DFT results

DFT (r2SCAN) gives Cu1 F3 He1 [#167] a volumetric mass density of 3.97 g/cm3, an energy relative to competing phases of 54 meV atom⁻¹ and an energy of cohesion of 2.58 eV/atom.